Calculated properties

With PBEsol, we obtain for perovskite CaTiO3 with 1 K for Ca and 1 Nb for Ti per 8 formula units (one quasi-random cell, stress-free, space group P1) (remark: not checked against measurements) a minimum Γ-point optical phonon wavenumber (40-atom cell, without LO/TO splitting) of 74 1/cm and a highest Γ-point optical phonon frequency (40-atom cell, without LO-TO splitting) of 822 1/cm.

Calculations on a free-standing (101) slab of polar orthorhombic (Pca21) HfO2 with 6 cation layers (polar axis c, with 3 H2O taken up on each face and 1 × (H⁺ taken off on the positive face and H⁺ added on the negative face) per 36 Å² cell) with one-shot HSE06 on r²SCAN+rVV10 orbitals and geometries (remark: not checked against measurements; the bare film is only metastable) yield a H2O adsorption energy per cell relative to the bare film (negative = favorable) of -8.913 eV.

Calculations on an F atom (bonded to 3 Zn of the surface) of reacted HF (split into F (on Zn) and H (on O)) on fluorinated wurtzite ZnO(10-10), with 11.9 F per nm² (coverage 0.75 per nm²) with r²SCAN ΔSCF on r²SCAN+rVV10 geometries (remark: not checked against measurements; the surface is metastable, as it has a lower form; other products may be lower) yield a chemical shift ΔEb of the fluorine 1s binding energy relative to fluorine bonded to hydrogen in HF vapour of -2.78 eV, an initial-state contribution to the F 1s core-level shift relative to F bonded to H in gas-phase HF of 1.08 eV and an electronic relaxation part of the fluorine 1s XPS shift, referenced to F attached to H in HF vapour of -3.86 eV.

Calculations on Fe_Si in 3C-carborundum (3C polytype, charge -1, spin 5/2, about Td symmetry, nucleus: C with 3 Si at 1.85 Å and 1 Fe at 2.00 Å, 2.0 Å from the atom with the most spin, mean of 4 alike) with DD-PBE0 on HSE06 geometries yield a ¹³C Fermi contact term a of 2.70 MHz, a ¹³C anisotropic hyperfine parameter b (A∥ = a + 2b) of 2.90 MHz and a ∫(ρ↑ − ρ↓) dV over the atom's Voronoi cell of 0.159 electrons.

Calculations on a Ga atom (bonded to 5 O at 1.85 to 2.24 Å) in amorphous In-Ga oxide (In:Ga = 2:1) (defect-free, quenched sample 5) with LAK on r²SCAN geometries (remark: such values missed their lab check; a learned potential made the glass) yield a ⁷¹Ga quadrupolar coupling constant C_Q of 17.0 MHz.

With HSE06, we obtain for nitrogen vacancy near the HfO2/GaN(0001) interface (1.5 Å into the GaN from interface 1, the Ga face, (0001), of GaN against HfO2, total charge +2, reaction: H in the N vacancy → the vacancy + H on a nearby anion) (remark: one path at one site in one model; an end point may not be fully relaxed; the products have a lower arrangement; not checked against measurements) a reverse activation energy of 0.84 eV.

With optB88-vdW//rev-vdW-DF2, we obtain for atomic I adsorbed on Ru(0001) precovered with 1.3 dmbd per nm² (1.59 nm² cell, dmbd: 2,3-dimethylbutadiene) (remark: the same calculation in rev-vdW-DF2 missed its lab check on clean surfaces; the clean surface's cell may differ in width) an adsorption energy relative to that on the clean surface (positive = destabilized) of 0.10 eV.

Calculations on the 180° domain wall on (010) in polar orthorhombic (Pca21) Hf0.821Ti0.179O2 (with the tetragonal pattern reversed and the polar layers in register, which is locally Pbca, one random arrangement of 168 sites) with r²SCAN on r²SCAN+rVV10 geometries (remark: not checked against measurements) yield a domain wall energy per unit area of 1 mJ/m².

With r²SCAN, we obtain for Ni_i in corundum (aluminum(III) oxide) (net spin 1 μB at charge -1 and 0 μB at charge -2) (remark: one charge is never the lowest (negative U); one vibration describes it poorly; from an extrapolated curve; such values missed their lab check) a Huang–Rhys factor in charge state -2, starting from the geometry of charge state -1 of 32.

With r²SCAN, we obtain for an O atom (bonded to 1 Ga and 3 Zn; 3.80 Å from the defect) at interstitial H (charge -1; as a hydroxyl; nearest metals Zn at 2.5 Å, Zn at 2.5 Å, Zn at 2.8 Å, Zn at 2.9 Å and Ga at 3.0 Å) in Ga-Zn-O in the amorphous phase (Ga:Zn at. ratio 1:5) (remark: such values missed their lab check; a learned potential made the glass; metals trap two of the electrons, and in HSE06 such forms are almost never as stable as charge +1; includes a lasting rearrangement of the glass) a ¹⁷O quadrupole coupling C_Q (eQV_zz/h) of -2.86 MHz and an electric field gradient asymmetry parameter of 0.89.

Calculations on Nb on Hf's site near the interface of amorphous HfO2 on amorphous InGaZn4O7 (0.8 Å into the amorphous HfO2 from interface 1, at a site bonded to 5 O) with HISS (remark: one site in one model; shallow levels aren't counted; includes a wider rearrangement of the stack) yield a thermodynamically stable charge state for all Fermi levels in the gap of amorphous InGaZn4O7 of 1 e.

Calculations on the transition state of the gas-phase protolysis Ti(N(CH3)2)3Cp + HCOOH → Ti(N(CH3)2)2(HCOO)Cp + HN(CH3)2 (singlet path, step 1 of 2) with ωB97X-D3(BJ) yield a r_H–N (bond formed during the reaction) of 1.38 Å and a H–N Mayer BO (bond made in the reaction) of 0.32.